Simulation summary

PBEsol run on Ag-Zn compound AgZn₄ in C2/m finished: bulk elastic modulus = 95 GPa
PET-MAD-S 1.6 (machine-learned potential) run on As1 Ga4 P2 Sb1 in Pmm2 finished: elastic Debye temperature θD = 337.7 K
HSE06 run on Ag-Cu-Al compound Ag₂CuAl₆ in P3̄m1 finished: DOS within ~0.2 eV of EF = 0.238 states/eV per atom
HSE06 run on NbIrCo in P63/mmc finished: DOS within ~0.2 eV of EF = 0.520 states/eV per atom, G_Hill = 142.8 GPa, isotropic Young's modulus in the Voigt–Reuss–Hill (VRH) scheme = 369.8 GPa, c11 = 518.3 GPa, c12 = 245.0 GPa, c13 = 160.6 GPa